Calculated properties

Calculations on an O atom (bonded to 2 In, 1 Ga and 1 Zn; to 1 In, 1 Ga and 1 Zn without the defect; 3.53 Å from the defect) at interstitial H (charge -1; as a hydroxyl; nearest metals Zn at 2.4 Å, Ga at 2.6 Å, In at 2.7 Å, In at 2.8 Å and Ga at 3.0 Å) in non-crystalline In–Ga–Zn oxide with [In]:[Ga]:[Zn] = 2:3:1 with LAK on r²SCAN geometries (remark: such values missed their lab check; a learned potential made the glass; it may ionize in a larger cell; metals trap two of the electrons, and in HSE06 such forms are almost never as stable as charge +1; the sign means little, as η is near 1) yield a ¹⁷O quadrupolar coupling constant C_Q of 1.81 MHz. Calculations on the reaction MoH2(EtCp)2* → MoH2(cyclo[C(CH2CH2)CHCHCHCH])(EtCp)* + H* on Mo(110) precovered with 9.1 NH per nm² (periodic surface cell of 1.75 square nanometres) with harmonic transition-state theory on rev-vdW-DF2 (remark: this method missed its lab check on clean surfaces' barriers; the layer has a lower arrangement that the search missed; the program warned about an electronic state; the layer rearranges into a higher form than its reference, and a lower one may exist; may be too fast, as any rise to the separated fragments isn't counted) yield a log10 of the reactive uptake coefficient at 300 °C, excluding site blocking by the layer of 0.0. With r²SCAN+rVV10, we obtain for the band of the Si-O stretch of OH bonded to Si (mixed with the bend of OH bonded to Si; motion of the slab's own bonds; the higher in wavenumber of 2 such; 2 modes per cell) at the reacting site after the step O-Ru(C5H5)* + H2O + H2O → O-Ru(OH)* + CpH + H2O (earlier: RuCp2 binds at O-H and loses Cp as CpH) on Q³ α-cristobalite SiO<sub>2</sub>(101) surface (4.9 SiOH nm⁻²) (slab model with a cell area of 1.6 nm²) (remark: the product may have lower forms) an average length of the stretching bonds of 1.624 Å, a Cartesian spring constant between the bonded atoms along the internuclear axis of 26.7 eV/Å² and a fraction of the band's vibrational character from the assigned motion of 65 %. With transition-state theory on r²SCAN+rVV10, we obtain for an isolated Bi adatom on Ag(100) (remark: this method missed its lab check on barriers; the prefactor is assumed, and may be tenfold off) an exchange rate per path with a surface atom at 25 °C of 0.26 s⁻¹, an exchange rate per path with a surface atom at 100 °C of 96 s⁻¹, an exchange rate per path with a surface atom at 250 °C of 82000 s⁻¹ and an exchange rate per path with a surface atom at 400 °C of 3.5e+06 s⁻¹.